We ran r2SCAN+rVV10 on rescaled r2SCAN geometries on one F atom captured by the N monovacancy in diniobium nitride (space group P-31m, #162) (lowest in energy of the symmetry-distinct N sites) (remark: not checked against measurements) and found that its common logarithm of the vacancy content per matrix atom that puts half of the F in F–vacancy complexes at 100 °C is -14.2, its common logarithm of the vacancy content per matrix atom that puts half of the F in F–vacancy complexes at 400 °C is -8.2 and its common logarithm of the vacancy content per matrix atom that puts half of the F in F–vacancy complexes at 800 °C is -5.4.